Computed values

A neutral N self-interstitial in tetragonal Ta4N5 (I4/m) (36-atom cell) was studied in DFT-r2SCAN, where its DOS near E_F (about ±0.4 eV) equals 0.155 states/eV per atom. the (0001) h-magnesium oxide surface (12.7 Å film) was studied in DFT-HSE06, where its calculated energy gap equals 4.81 eV. Measurements on bulk MgO (rock-salt, Fm-3m) find a band gap of 7.8 eV (approximate). the (1 0 1) tetragonal Co2BaAs2 surface (I4/mmm) (3.7 Å film) was studied in WC (remark: doubtful: it includes the strain energy of another functional's geometry), where its surface formation energy equals 1.22 J m-2. Within DFT-PBEsol, the (0 1 0) orthorhombic nickel monosilicide surface (Pmmn) (9.8 Å film) is found to have a DOS near E_F (about ±0.2 eV) of 0.358 states/eV per atom. Within PBE+D3, the (1 0 0) tetragonal InHg2 surface (I4/mmm) (5.5 Å film) is found to have a DOS near E_F (about ±0.2 eV) of 0.644 states/eV per atom. Within PBE+D3(BJ), a sheet of InGaSe2 (P63mc) (1 layer) is found to have a mean nearest-neighbour distance of 2.574 angstrom, a thickness between the outermost atoms of 5.132 angstrom and an a-axis lattice constant of 3.892 angstrom. rhombohedral InScO3 (R-3) was studied in SevenNet-l3i5 (machine-learned potential) (remark: without LO-TO splitting), where its highest phonon wavenumber at q = 0 (without LO–TO splitting) equals 591 1/cm. Within DFT (LDA), the (11-20) rhombohedral ordered PbSe0.5Te0.5 surface (R-3m) (9.0 Å film) is found to have an ionization potential of 5.07 eV. A neutral S self-interstitial in sulphotsumoite (Bi3Te2S) (36-atom cell, from the pure elements) was studied in PBE+D3(BJ) (remark: doubtful), where its ΔE_f equals 0.92 eV. the (1 0 0) tetragonal Zr3Si2 surface (P4/mbm) (3.6 Å film) was studied in PET-OMat-S (machine-learned potential), where its surface formation energy equals 2.20 J m-2. tetragonal ordered Cd0.5Zn0.5S (P-4m2) was studied in DFT-PBEsol, where its a-axis lattice constant equals 3.932 angstrom, its length of lattice vector c equals 5.659 angstrom, its density equals 4.592 g/cm^3, its mean nearest-neighbour distance equals 2.382 angstrom and its average distance d_avg from S to the 4 nearest atoms equals 2.425 angstrom. cubic Bi3Fe4V4As (P-43m) was studied in SevenNet-l3i5 (machine-learned potential), where its bulk modulus equals 158 GPa. An In-for-Ga substitution in zincblende gallium nitride (F-43m) (1 in 16) was studied in DFT-PBE, where its a-axis lattice constant equals 4.580 angstrom, its average nearest-neighbor distance at the 4-coordinate dopant site equals 2.136 angstrom and its ΔV_atom/V_atom equals 2.047 %. A neutral Ga-on-As antisite (site 3 of 3) in monoclinic Ga2In2As3Sb (Pm) (32-atom cell, from the pure elements) was studied in DFT-r2SCAN, where its ΔE_f equals 1.80 eV. the (0 0 1) wolframite-type zinc tungstate surface (10.0 Å film) was studied in DFT-PBE, where its electron affinity (EA) equals 4.52 eV. Within DFT-PBEsol, a neutral Fe vacancy in cubic FeCo2Si (Fm-3m) (32-atom cell) (remark: doubtful) is found to have a DOS near E_F (about ±0.4 eV) of 0.633 states/eV per atom and a spin polarization near the Fermi level of -29.50 %. A P-for-C substitution in zirconium carbosulfide MAX phase (P63/mmc) (1 in 8) was studied in DFT-r2SCAN, where its DOS near E_F (about ±0.4 eV) equals 0.250 states/eV per atom. MgZn2HgSe4 (Pmm2) was studied in MACE-MPA-0 (machine-learned potential), where its G_H equals 18.63 GPa, its E_VRH equals 49.53 GPa, its highest Γ-point phonon frequency of the simulation cell equals 279.8 1/cm, its Poisson's ratio from the Hill-averaged bulk and shear moduli equals 0.330, its longitudinal acoustic velocity (polycrystalline average) equals 3.714 km s⁻¹ and its isotropic aggregate V_S equals 1.873 km s⁻¹. Within DFT-PBE, a sheet of PtCr3Se8 is found to have a mean nearest-neighbour distance of 2.503 angstrom, a thickness between the outermost atoms of 2.986 angstrom, an a-axis lattice constant of 6.995 angstrom, an average distance d_avg from Cr to the 6 nearest atoms of 2.501 angstrom and an average distance d_avg from Pt to the 6 nearest atoms of 2.528 angstrom. The (001) surface of monoclinic AlNbO4 (C2/m) (12.3 Å film) was studied in DFT-PBEsol, where its surface formation energy equals 0.84 J m-2. Within DFT-PBE, the (100) surface of WTi5C6 (C2/m) (12.8 Å film) is found to have a DOS near E_F (about ±0.2 eV) of 0.228 states/eV per atom. A sheet of CuC2N2S2 (P-1) (2 layers) was studied in PBE+D3(BJ) (remark: not the ground state; doubtful), where its magnetic moment per atom equals 0.14 Bohr magnetons per atom. A neutral Ti vacancy (site 1 of 3) in monoclinic VTi3O8 (Pm) (24-atom cell) was studied in DFT-PBE (remark: doubtful), where its maximum local spin moment equals 0.628 Bohr magnetons. A sheet of hexagonal TiSSe (P63mc) (1 layer) was studied in DFT (LDA) (remark: doubtful: it includes the strain energy of another functional's geometry), where its E_f equals -1.25 eV/atom. the (0 1 0) orthorhombic MoWTa surface (Cmmm) (20.3 Å film) was studied in PET-MAD-S 1.6 (machine-learned potential), where its surface formation energy equals 3.23 J m-2. Within DFT-PBE, tetragonal hafnium carbide (I4/mmm) (under -0.8% of biaxial strain in the (001) plane) is found to have a DOS near E_F (about ±0.4 eV) of 0.140 states/eV per atom. orthorhombic IrSbTe (Pca21) was studied in DFT-r2SCAN, where its calculated direct band gap equals 0.999 eV. Within rSCAN, monoclinic PtSnS4 (C2/m) is found to have a direction-averaged hole mass m_h (harmonic mean) of 0.595 m_0. Within DFT-PBEsol, the (10-11) surface of rhombohedral Al4C3 (R-3m) (14.4 Å film) (remark: doubtful: it includes the strain energy of another functional's geometry) is found to have a surface formation energy of 1.74 J m-2. A sheet of orthorhombic ordered W0.5Mo0.5Te2 (Pmn21) (4 layers) was studied in DFT (LDA) (remark: doubtful: it includes the strain energy of another functional's geometry), where its cleaving energy equals 0.24 J m-2. orthorhombic ordered Li3Sb0.5As0.5 (Amm2) was studied in rev-vdW-DF2 (remark: doubtful: it includes the strain energy of another functional's geometry), where its E_f equals -0.67 eV/atom. monoclinic GaB5Sb2As4 (Cm) was studied in MACE-MPA-0 (machine-learned potential), where its G_H equals 46.57 GPa, its E_VRH equals 122.3 GPa, its highest Γ-point phonon frequency of the simulation cell equals 501.2 1/cm, its formation energy referenced to the Cm phases of GaB5As6 and GaB5Sb6 equals 46.53 meV per atom, its Poisson's ratio from the Hill-averaged bulk and shear moduli equals 0.313 and its Vickers hardness predicted by an empirical model equals 7.031 GPa.